At the DFT-PBEsol level, the (110) surface of V4W3Mn (P4/mmm) (8.5 Å film) shows a WF of 4.8 eV.
At the HSE12s level, the (100) facet of tetragonal Ca<sub>2</sub>Ir<sub>2</sub>In (P4/mbm, #127) (slab thickness = 13.7 Å) shows a WF of 2.8 eV.
At the AM05 level, the (100) facet of tetragonal LaZrSi (P4/nmm, #129) (slab thickness = 10.6 Å) shows a WF of 2.4 eV.
According to DFT-PBEsol, the (100) facet of monoclinic Pd<sub>8</sub>SbSe<sub>2</sub> (C2/m, #12) (slab thickness = 13.9 Å) has a WF of 4.8 eV.
According to HSEsol, the (11-20) facet of trigonal HfTiN (P3m1, #156) (slab thickness = 9.3 Å) has a WF of 3.2 eV.
According to WC, the (110) facet of tetragonal Sc<sub>2</sub>HfGa (P4/mmm, #123) (slab thickness = 9.0 Å) has a WF of 3.7 eV.
According to DFT-PBEsol, the (010) facet of orthorhombic Co<sub>2</sub>PtNi<sub>3</sub> (Amm2, #38) (slab thickness = 6.4 Å) has a WF of 4.7 eV.
At the SCAN+rVV10 level, a slab model of the (110) surface of Ca<sub>3</sub>Mg<sub>2</sub>Al (~11 Å thick) shows a WF of 3.2 eV.
According to DFT (r2SCAN), the (10-10) facet of hexagonal Ca<sub>3</sub>AuIn<sub>3</sub>Ge<sub>2</sub> (P-62m, #189) (slab thickness = 19.0 Å) has a WF of 3.2 eV.
At the DFT (LDA) level, the (100) facet of tetragonal LaCu<sub>2</sub>GaGe (P4/nmm, #129) (slab thickness = 4.2 Å) shows a WF of 4.1 eV.
According to BEEF-vdW, a slab model of the (010) surface of copper germanium telluride (t ≈ 13 Å, outermost Te atoms replaced with Se) has a WF of 4.9 eV.
At the hybrid DFT (HSE06) level, the (100) facet of tetragonal W<sub>2</sub>IrRh (I4/mmm, #139) (slab thickness = 3.9 Å) (remark: doubtful) shows a WF of 4.5 eV.
At the hybrid DFT (HSE06) level, the (0001) facet of Ni3Sn-type Ni<sub>3</sub>In (slab thickness = 4.2 Å) (remark: doubtful) shows a WF of 4.2 eV.
According to DFT (r2SCAN), the (10-11) facet of rhombohedral Y<sub>4</sub>Ir<sub>2</sub>Pd (R-3m, #166) (slab thickness = 8.2 Å) has a WF of 2.7 eV.
At the rVV10 level, a two-dimensional crystal of monoclinic Ta<sub>2</sub>Te<sub>3</sub> (C2/m, #12) (thickness of 2 layers) shows a WF of 4.7 eV.
According to DFT-PBEsol, the (10-10) surface of TaMoSi (P-62m) (17.9 Å film) has a WF of 4.5 eV.
At the DFT (r2SCAN) level, the (101) facet of tetragonal Mg<sub>3</sub>PtPd<sub>2</sub> (P4/mmm, #123) (slab thickness = 11.5 Å) shows a WF of 3.7 eV.
According to DFT-PBEsol, the (101) surface of Zr5Ga3 (I4/mcm) (7.2 Å film) has a WF of 3.8 eV.
At the r²SCAN+SOC level, the (11-20) facet of hexagonal CaYPt<sub>4</sub>Sn<sub>2</sub> (P-6m2, #187) (slab thickness = 11.3 Å) shows a WF of 4.0 eV.
At the DFT (r2SCAN) level, the (010) facet of monoclinic Sc<sub>5</sub>ZrP<sub>6</sub> (C2/m, #12) (slab thickness = 16.7 Å) shows a WF of 3.9 eV.
At the DFT (r2SCAN) level, the (11-20) facet of rhombohedral Ti<sub>2</sub>AlC (R3m, #160) (slab thickness = 9.1 Å) shows a WF of 3.0 eV.
According to hybrid DFT (HSE06), the (10-11) facet of rhombohedral Nb<sub>6</sub>Cr<sub>7</sub> (R-3m, #166) (slab thickness = 4.2 Å) has a WF of 3.6 eV.
According to DFT (r2SCAN), the (010) facet of monoclinic Ta<sub>2</sub>Co<sub>3</sub>Cu<sub>3</sub> (Cm, #8) (slab thickness = 5.4 Å) has a WF of 4.5 eV.
According to vdW-DF-C09, the (100) surface of KAu3Sn3 (Pmmn) (9.3 Å film) has a WF of 3.7 eV.